Computed values

adsorbed CH3CH2O on Ir(111) (cyclopentadienyl precoverage 1.9 nm⁻²), slab cell with a surface area of 1.61 nm² / rev-vdW-DF2 (remark: the layer has a lower arrangement that the search missed) / sum of net atomic Bader charges over the adsorbate -0.46 e / work-function difference between the surface with and without the adsorbate -0.01 eV / highest harmonic vibrational frequency of the adsorbate 3007 cm^-1
Cu(100) with adsorbed SF6 and no other surface species or termination layer, not dissociated, surface concentration 0.99E14 cm-2 / r2SCAN+rVV10 (remark: at best metastable, as a reacted form is lower in r2SCAN+rVV10) / adsorbate charge state from Bader charge analysis (net charge, electron gain negative) -0.06 e / ΔΦ_ads -0.15 eV
CH2 on the CH3-modified NiSi2(111) slab (silicon termination, initial CH3 surface density 5.2 per nm²), slab cell with a surface area of 1.15 nm² / rev-vdW-DF2 / sum of net atomic Bader charges over the adsorbate -0.91 e / work-function difference between the surface with and without the adsorbate -0.10 eV / highest harmonic vibrational frequency of the adsorbate 3087 cm^-1
SiF4/β-Ga2O3(010) adsorption system, bare surface, not dissociated, surface concentration 0.73E14 cm-2 / r2SCAN+rVV10 (remark: the surface is metastable, as it has a lower form; at best metastable, as a reacted form is lower in r2SCAN+rVV10) / adsorbate charge state from Bader charge analysis (net charge, electron gain negative) 0.01 e / ΔE_vac on adsorption 0.84 eV
BF3 adsorbed on bare β-Si3N4(0001), coverage 0.67 per nm², intact / r2SCAN+rVV10 (remark: the surface is metastable, as it has a lower form; at best metastable, as a reacted form is lower in r2SCAN+rVV10) / adsorbate charge state from Bader charge analysis (net charge, electron gain negative) -0.04 e / ΔE_vac on adsorption 0.01 eV
atomic N adsorbed on α-quartz SiO2(10-10) with 7.6 vicinal silanols per nm², surface coverage 0.76 /nm² / r2SCAN+rVV10 (remark: at best metastable, as a reacted form is lower in r2SCAN+rVV10; a bond of the surface opens) / adsorbate charge state from Bader charge analysis (net charge, electron gain negative) -0.67 e / ΔE_vac on adsorption -0.02 eV / adsorbate magnetic moment, Hirshfeld spin analysis, magnitude 0.68 Bohr magnetons
MoCl5 on the pristine bixbyite In2O3 (111) surface, not dissociated, surface concentration 0.56E14 cm-2 / r2SCAN+rVV10 (remark: partly dissociated, with a bond stretched by over 18%; at best metastable, as a reacted form is lower in r2SCAN+rVV10; a bond of the surface opens) / adsorbate charge state from Bader charge analysis (net charge, electron gain negative) -0.38 e / ΔE_vac on adsorption 0.67 eV / adsorbate magnetic moment, Hirshfeld spin analysis, magnitude 1.03 Bohr magnetons
adsorbed SiH2Cl on the mixed Ru/Si-terminated (110) surface of CsCl-type RuSi with a precoverage of 14.4 Si atoms per nm², slab cell with a surface area of 0.97 nm² / rev-vdW-DF2 (remark: the surface itself rearranges) / sum of net atomic Bader charges over the adsorbate -0.13 e / work-function difference between the surface with and without the adsorbate 0.31 eV / highest harmonic vibrational frequency of the adsorbate 2140 cm^-1
Cl_ad on the Si-terminated Mo3Si(110) slab already carrying 8.9 C adatoms per nm², slab cell with a surface area of 1.35 nm² / rev-vdW-DF2 (remark: the surface itself rearranges; may include a further rebuilding of the surface) / sum of net atomic Bader charges over the adsorbate -0.75 e / work-function difference between the surface with and without the adsorbate 0.30 eV / highest harmonic vibrational frequency of the adsorbate 325 cm^-1
NH2 on GaAs(100)(2×2) terminated by As dimers carrying one H per dimer, not dissociated, surface concentration 0.78E14 cm-2 / r2SCAN+rVV10 (remark: a self-trapped state could be lower; the gap nearly closes, so it's sensitive to the cell and method; at best metastable, as a reacted form is lower in r2SCAN+rVV10) / adsorbate charge state from Bader charge analysis (net charge, electron gain negative) -0.53 e / ΔE_vac on adsorption -0.14 eV / adsorbate magnetic moment, Hirshfeld spin analysis, magnitude 0.02 Bohr magnetons
Hf(NH3)Br2(ads) on HfN(100) with Hf/N termination / rev-vdW-DF2 / sum of net atomic Bader charges over the adsorbate -0.30 e / ΔΦ_ads at an area of 1.03 nm² per adsorbate -0.44 eV / highest harmonic vibrational frequency of the adsorbate 3451 cm^-1
CH3CH2CHC(ads) on the mixed Mo–Si termination of tetragonal MoSi2(110) / rev-vdW-DF2 / sum of net atomic Bader charges over the adsorbate -1.63 e / ΔΦ_ads at an area of 1.25 nm² per adsorbate -0.16 eV / highest harmonic vibrational frequency of the adsorbate 3007 cm^-1
Mo(PF3)5 adsorbed on the Mo(110) surface precovered with 6.8 × 10^14 O atoms/cm², slab cell with a surface area of 1.75 nm² / rev-vdW-DF2 (remark: a bond is so stretched that an adsorbate may be little more than its pieces) / sum of net atomic Bader charges over the adsorbate -1.30 e / work-function difference between the surface with and without the adsorbate 0.50 eV / highest harmonic vibrational frequency of the adsorbate 860 cm^-1
cyclo[CH2CH2CH2CHCH2CH2CHCH]* on Al/Cu-terminated η2 CuAl (001) (cell axes b < c < a) / rev-vdW-DF2 / sum of net atomic Bader charges over the adsorbate -1.91 e / ΔΦ_ads at an area of 1.23 nm² per adsorbate 0.05 eV / highest harmonic vibrational frequency of the adsorbate 2932 cm^-1
CH4 on the hydroxylated (001) facet of monoclinic-phase ZrO2 bearing 7.5 bridging OH nm⁻², not dissociated, surface concentration 0.93E14 cm-2 / r2SCAN+rVV10 / adsorbate charge state from Bader charge analysis (net charge, electron gain negative) 0.00 e / ΔE_vac on adsorption -0.07 eV
CH3N(CH3)CHCH(ads) on CoSi2(110) with Co/Si termination / rev-vdW-DF2 / sum of net atomic Bader charges over the adsorbate -0.58 e / ΔΦ_ads at an area of 1.21 nm² per adsorbate -1.05 eV / highest harmonic vibrational frequency of the adsorbate 3056 cm^-1
NF3 on the chlorinated (-111) surface of monoclinic HfO2, carrying 2.3 terminal and 6.9 bridging Cl per nm², not dissociated, surface concentration 0.76E14 cm-2 / r2SCAN+rVV10 / adsorbate charge state from Bader charge analysis (net charge, electron gain negative) -0.01 e / ΔE_vac on adsorption 0.01 eV
Hf(NMe2)4 adsorbed on hydroxylated tetragonal SrTiO3(001), SrO-ended, with 3.3 OH that bridge two Sr and 3.3 lattice OH per nm², not dissociated, surface concentration 0.83E14 cm-2 / r2SCAN+rVV10 (remark: the real surface's reconstruction is left out; the surface is metastable, as it has a lower form; a bond of the surface opens) / adsorbate charge state from Bader charge analysis (net charge, electron gain negative) -0.14 e / ΔE_vac on adsorption 0.88 eV
Al(CH3)2 adsorbed on Al-terminated Al3Ta(110) precovered with 8.6 CH3 per nm², 1.4 nm² cell / rev-vdW-DF2 (remark: the surface itself rearranges; the layer rearranges into a lower form than its reference; an adsorbed state may be short-lived; the layer has a lower arrangement that the search missed) / sum of net atomic Bader charges over the adsorbate 0.11 e / work-function difference between the surface with and without the adsorbate 0.14 eV / highest harmonic vibrational frequency of the adsorbate 3053 cm^-1
Ni(EtCp)2 adsorbed on Al/Ni-terminated NiAl(110) precovered with 2.4 (EtCp) per nm², slab cell with a surface area of 1.64 nm² / rev-vdW-DF2 (remark: the search may have missed a lower arrangement of the layer) / sum of net atomic Bader charges over the adsorbate 0.03 e / work-function difference between the surface with and without the adsorbate -0.21 eV / highest harmonic vibrational frequency of the adsorbate 3154 cm^-1
O2 adsorbed on the hydroxylated (1-102) surface of α-Al2O3 carrying 4.1 terminal and 4.1 bridging OH per nm², not dissociated, surface concentration 0.82E14 cm-2 / r2SCAN+rVV10 / adsorbate charge state from Bader charge analysis (net charge, electron gain negative) -0.06 e / ΔE_vac on adsorption -0.12 eV / adsorbate magnetic moment, Hirshfeld spin analysis, magnitude 1.91 Bohr magnetons
Ru(acac)2(CO)2 adsorbed on Al-terminated RuAl(100) precovered with 11.2 H per nm², 1.61 nm² cell, acac: acetylacetonate / rev-vdW-DF2 / sum of net atomic Bader charges over the adsorbate -3.36 e / work-function difference between the surface with and without the adsorbate -0.53 eV / highest harmonic vibrational frequency of the adsorbate 3079 cm^-1
single F atom on RhAl(110) (Al/Rh termination) with 5.9 preadsorbed Al(CH3) per nm², slab cell with a surface area of 1.01 nm² / rev-vdW-DF2 (remark: the surface itself rearranges) / sum of net atomic Bader charges over the adsorbate -0.92 e / work-function difference between the surface with and without the adsorbate 0.28 eV / highest harmonic vibrational frequency of the adsorbate 508 cm^-1
SiMe3(NHSiMe3) adsorbed on Si(110), with one H on each top Si atom, coverage 0.80 per nm², intact / r2SCAN+rVV10 / adsorbate charge state from Bader charge analysis (net charge, electron gain negative) -0.02 e / ΔE_vac on adsorption 0.05 eV
CH3CH adsorbed on the (131) surface of C54-phase TiSi2 with mixed Si/Ti termination (lattice parameters a < b < c) / rev-vdW-DF2 / sum of net atomic Bader charges over the adsorbate -1.15 e / ΔΦ_ads at an area of 1.11 nm² per adsorbate -0.38 eV / highest harmonic vibrational frequency of the adsorbate 2997 cm^-1
SiH2Cl2 adsorbed on Si-terminated NbSi2(10-12) precovered with 7.8 CH3 per nm², 1.53 nm² cell / rev-vdW-DF2 (remark: the surface itself rearranges; it may split as it lands; may include a further rebuilding of the surface) / sum of net atomic Bader charges over the adsorbate 0.00 e / work-function difference between the surface with and without the adsorbate -0.13 eV / highest harmonic vibrational frequency of the adsorbate 2216 cm^-1
adsorbed SiH3SiHSiH3 on Me-amd-precovered (3.2 nm⁻²) Co/Si-terminated CoSi(100), 1.56 nm² cell, Me-amd: N,N'-dimethylacetamidinate / rev-vdW-DF2 (remark: the layer has a lower arrangement that the search missed) / sum of net atomic Bader charges over the adsorbate -0.34 e / work-function difference between the surface with and without the adsorbate 0.40 eV / highest harmonic vibrational frequency of the adsorbate 2180 cm^-1
SiH3(NMe2) adsorbed on Co(0001), with a full layer of H in fcc hollows, coverage 1.19 per nm², intact / r2SCAN+rVV10 / adsorbate charge state from Bader charge analysis (net charge, electron gain negative) 0.02 e / ΔΦ_ads -0.35 eV / adsorbate magnetic moment, Hirshfeld spin analysis, magnitude 0.01 Bohr magnetons
SiHI2 adsorbate on Si-terminated TaSi2(10-12) bearing 7.9 Br atoms nm⁻², slab cell with a surface area of 1.53 nm² / rev-vdW-DF2 (remark: the surface itself rearranges; the layer has a lower arrangement that the search missed; may include a further rebuilding of the surface) / sum of net atomic Bader charges over the adsorbate -0.02 e / work-function difference between the surface with and without the adsorbate -0.03 eV / highest harmonic vibrational frequency of the adsorbate 2174 cm^-1
CH3OH adsorbed on the Ru(0001) surface precovered with 11.8 × 10^14 F atoms/cm², slab cell with a surface area of 1.02 nm² / rev-vdW-DF2 / sum of net atomic Bader charges over the adsorbate 0.23 e / work-function difference between the surface with and without the adsorbate -0.65 eV / highest harmonic vibrational frequency of the adsorbate 3091 cm^-1
OH adsorbed on Rh(111) precovered with 1.3 hfac per nm², 1.57 nm² cell, hfac: hexafluoroacetylacetonate / rev-vdW-DF2 / sum of net atomic Bader charges over the adsorbate -0.37 e / work-function difference between the surface with and without the adsorbate -0.01 eV / highest harmonic vibrational frequency of the adsorbate 3404 cm^-1
SiH2Cl2 adsorbed on Si-terminated PtSi(011) (axes b < a < c) precovered with 3.8 CH2CHCH2 per nm², slab cell with a surface area of 1.58 nm² / rev-vdW-DF2 / sum of net atomic Bader charges over the adsorbate -0.01 e / work-function difference between the surface with and without the adsorbate -0.16 eV / highest harmonic vibrational frequency of the adsorbate 2212 cm^-1